Calculated properties

Formula & System & Functional & Remark & net Ir loading per cycle at T = 200 °C [atoms/nm²] & net Ir loading per cycle at T = 300 °C [atoms/nm²] & net Ir loading per cycle at T = 400 °C [atoms/nm²] \\
\hline
thermal ALD of Ir on Ir(100) from Ir(acac)(CO)2, then Si2H6 & doses: 10 Pa for 2 s then 100 Pa for 10 s, with 5 s purges, acac: acetylacetonate & a mean-field microkinetic model on r2SCAN+rVV10//rev-vdW-DF2 (worse than guessing on published processes) & this model missed its lab check; the model has no sink for the precursor's carbon, so any that stays limits growth; no growth of Ir, with solid SiC favoured; that may be false, as this functional puts deposition too far uphill & 0.00 & 0.00 & 0.00 \\